Calculated properties

crystal; system; theory; ionization potential [eV]
cadmium chloride (CdCl2); 2D sheet; PBEsol; 7.9
germanium selenide (GeSe); 2D sheet, strained +1% along both in-plane axes; LDA; 4.5